DFT results

Formula; Space group; Case; Functional; Remark; Result
chalcopyrite copper gallium diselenide; -; cadmium on the copper site (Cd_Cu), x_Cd = 10%; PBEsol; -; calculated gap between filled and empty levels 0.000 eV
Cd3PbSe3Te; Pmm2; antimony on the tellurium site (Sb_Te), 1 out of 4; r²SCAN+SOC; doubtful: it includes the strain energy of another functional's geometry; substitution energy 1.74 eV